Computed values

Electrons in tetragonal ZrSiTe (P4/nmm) was studied in r²SCAN+SOC (remark: The undoped crystal's own electrons and holes change the coefficient by 10 μV/K or more up to 10²¹ per cm³ at 300 K, up to 10²¹ at 600 K and up to 10²¹ at 900 K, and the second set's often at heavier doping and lower temperature too. Those values hang on the overlap, and on giving electrons and holes the same relaxation time. r2SCAN can close a real gap. HSE06 gives these bands no gap), where its thermopower S with 1e+21 carriers/cm³ at 900 K equals -6 uV/K.

Electrons in Ni3Ti-type Pd3Hf was studied in HSE06+SOC, where its thermopower S with 1e+21 carriers/cm³ at 900 K equals 8 uV/K.

Within HSE06+SOC, electrons in Zn2Al2S5 (P21) is found to have a thermopower S with 1e+21 carriers/cm³ at 900 K of -116 uV/K.

Holes in monoclinic SnSr2O2Se2 (C2/m) was studied in HSE06+SOC, where its thermopower S with 1e+18 carriers/cm³ at 900 K equals 748 uV/K, its thermopower S with 1e+19 carriers/cm³ at 900 K equals 550 uV/K, its thermopower S with 1e+20 carriers/cm³ at 900 K equals 352 uV/K and its thermopower S with 1e+21 carriers/cm³ at 900 K equals 159 uV/K.

Electrons in hexagonal Laves phase Al2Hf was studied in r²SCAN+SOC (remark: The undoped crystal's own electrons and holes change the coefficient by 10 μV/K or more up to 10²¹ per cm³ at 300 K, up to 10²¹ at 600 K and up to 10²¹ at 900 K, and the second set's often at heavier doping and lower temperature too. Those values hang on the overlap, and on giving electrons and holes the same relaxation time. HSE06 gives these bands no gap), where its thermopower S with 1e+19 carriers/cm³ at 900 K equals -9 uV/K.

Within r²SCAN+SOC, holes in monoclinic BiSbTe3 (P2_1/m) (remark: The undoped crystal's own electrons and holes change the coefficient by 10 μV/K or more up to 10¹⁸ per cm³ at 300 K, up to 10²⁰ at 600 K and up to 10²⁰ at 900 K, and the second set's often at heavier doping and lower temperature too. Those values, of which some even have their sign reversed, hang on the gap, and on giving electrons and holes the same relaxation time. r2SCAN usually makes a gap too narrow. HSE06 gives these bands a gap of 0.33 eV) is found to have a thermopower S with 1e+19 carriers/cm³ at 900 K of -2 uV/K.

Holes in orthorhombic Cd2HgO3 (Imm2) was studied in HSE06+SOC, where its thermopower S with 1e+18 carriers/cm³ at 900 K equals -129 uV/K, its thermopower S with 1e+19 carriers/cm³ at 900 K equals -61 uV/K, its thermopower S with 1e+20 carriers/cm³ at 900 K equals 338 uV/K and its thermopower S with 1e+21 carriers/cm³ at 900 K equals 211 uV/K.

Within HSE06+SOC, electrons in rhombohedral Bi2TeI (R-3m) is found to have a thermopower S with 1e+19 carriers/cm³ at 900 K of 8 uV/K and a thermopower S with 1e+20 carriers/cm³ at 900 K of -7 uV/K.